We ran r2SCAN meta-GGA on SrAuAl (space group Pnma) and found that its ρ is 7.31 g cm⁻³, its formation energy with respect to competing phases is 26 meV/atom, its energy of cohesion is 3.59 eV atom⁻¹ and its N(EF) is 0.35 per eV per atom.

When CsTaB2O6 (space group Cm) is calculated with r2SCAN meta-GGA, the ρ is 4.89 g cm⁻³, the formation energy with respect to competing phases is -19 meV/atom and the energy of cohesion is 6.60 eV atom⁻¹.

We ran r2SCAN meta-GGA on WOBr3 (space group #12) (spin-restricted) and found that its ρ is 5.39 g cm⁻³ and its energy of cohesion is 4.05 eV atom⁻¹. Measurements on WOBr3 (phase not stated) find a density of 5.87 g/cm³.

We ran r²SCAN+rVV10 on CsAsO2 (space group #15) and found that its ρ is 4.70 g cm⁻³, its formation energy with respect to competing phases is 56 meV/atom and its energy of cohesion is 4.00 eV atom⁻¹.

When LaCdAsO (space group #129) is calculated with r2SCAN meta-GGA, the ρ is 6.83 g cm⁻³, the formation energy with respect to competing phases is -83 meV/atom and the energy of cohesion is 4.70 eV atom⁻¹.

We ran r2SCAN meta-GGA on the magnesium iridium boride MgIr2B2 (space group #129) and found that its ρ is 11.70 g cm⁻³, its formation energy with respect to competing phases is 123 meV/atom, its energy of cohesion is 6.04 eV atom⁻¹ and its N(EF) is 0.21 per eV per atom.

When SbC2H2I3 (space group #123) is calculated with r²SCAN+rVV10, the ρ is 4.09 g cm⁻³, the formation energy with respect to competing phases is 474 meV/atom, the energy of cohesion is 3.20 eV atom⁻¹ and the N(EF) is 0.00 per eV per atom.

We ran r²SCAN+rVV10 on KTe3 (space group Amm2) and found that its ρ is 5.04 g cm⁻³, its energy of cohesion is 2.54 eV atom⁻¹ and its N(EF) is 0.268 per eV per atom.

When the tungsten oxide WO3 (space group #46) is calculated with r2SCAN meta-GGA, the ρ is 7.08 g cm⁻³, the formation energy with respect to competing phases is 19 meV/atom and the energy of cohesion is 6.42 eV atom⁻¹. When WO3 (P21/c) is measured, the cohesive energy is 2439.8 kJ/mol (enthalpy of atomisation at 298.15 K). When WO3 (monoclinic, P21/c) is measured, the density is 7.2 g/cm³.

When LaNiSiH (space group #156) is calculated with r2SCAN meta-GGA, the ρ is 5.86 g cm⁻³, the energy of cohesion is 4.56 eV atom⁻¹ and the N(EF) is 0.577 per eV per atom.

We ran r²SCAN+rVV10 on cubic Rb2KGaF6 and found that its ρ is 3.93 g cm⁻³, its formation energy with respect to competing phases is 5 meV/atom and its energy of cohesion is 4.21 eV atom⁻¹.

We ran r²SCAN+rVV10 on LiICl6 (space group #148) and found that its ρ is 2.96 g cm⁻³, its formation energy with respect to competing phases is 51 meV/atom and its energy of cohesion is 2.08 eV atom⁻¹.

We ran r²SCAN+rVV10 on HfSe3 (space group P21/m) and found that its ρ is 7.30 g cm⁻³, its formation energy with respect to competing phases is -14 meV/atom and its energy of cohesion is 4.87 eV atom⁻¹.

When Bi2TeSeS (space group #160) is calculated with r²SCAN+rVV10, the ρ is 7.31 g cm⁻³, the formation energy with respect to competing phases is 24 meV/atom and the energy of cohesion is 3.05 eV atom⁻¹.

When Zr3PbH (space group Pm-3m) is calculated with r2SCAN meta-GGA, the ρ is 8.71 g cm⁻³, the energy of cohesion is 4.81 eV atom⁻¹ and the N(EF) is 0.982 per eV per atom.

When the Nb-Pd compound Nb4Pd (space group #69) is calculated with r²SCAN+rVV10, the ρ is 9.27 g cm⁻³, the formation energy with respect to competing phases is 21 meV/atom, the energy of cohesion is 6.44 eV atom⁻¹ and the N(EF) is 0.96 per eV per atom.

When the thallium niobium oxide Tl4Nb2O7 (space group #164) is calculated with r2SCAN meta-GGA, the ρ is 6.96 g cm⁻³, the formation energy with respect to competing phases is 29 meV/atom and the energy of cohesion is 5.08 eV atom⁻¹.

When SbTeCl (space group #62) is calculated with r²SCAN+rVV10, the ρ is 5.27 g cm⁻³, the formation energy with respect to competing phases is 8 meV/atom and the energy of cohesion is 2.76 eV atom⁻¹.

We ran r2SCAN meta-GGA on the Ti-Pd-In compound TiPd3In2 (space group #164) and found that its ρ is 9.86 g cm⁻³, its formation energy with respect to competing phases is 6 meV/atom, its energy of cohesion is 4.23 eV atom⁻¹ and its N(EF) is 0.40 per eV per atom.

When TlAlO2 (space group R32) is calculated with r2SCAN meta-GGA, the ρ is 7.36 g cm⁻³, the formation energy with respect to competing phases is -13 meV/atom and the energy of cohesion is 5.17 eV atom⁻¹.

When rock-salt SnSb (space group Fm-3m) is calculated with DFT (PBE), the ρ is 6.74 g cm⁻³, the formation energy with respect to competing phases is 7 meV/atom, the energy of cohesion is 2.93 eV atom⁻¹ and the N(EF) is 0.46 per eV per atom. As measured, it has a density of 6.94 g/cm³ (B1).

We ran r2SCAN meta-GGA on the thorium protactinium nitride ThPaN2 (space group #166) and found that its ρ is 12.66 g cm⁻³, its formation energy with respect to competing phases is -4 meV/atom, its energy of cohesion is 7.24 eV atom⁻¹ and its N(EF) is 0.53 per eV per atom.

We ran r²SCAN+rVV10 on KTi2Sb2H (space group #123) and found that its ρ is 4.61 g cm⁻³, its formation energy with respect to competing phases is 35 meV/atom, its energy of cohesion is 3.66 eV atom⁻¹ and its N(EF) is 0.34 per eV per atom.

We ran r2SCAN meta-GGA on InBr (space group Cmcm) and found that its ρ is 4.97 g cm⁻³, its formation energy with respect to competing phases is -25 meV/atom and its energy of cohesion is 2.63 eV atom⁻¹. As measured, it has a density of 4.96 g/cm³ (orthorhombic).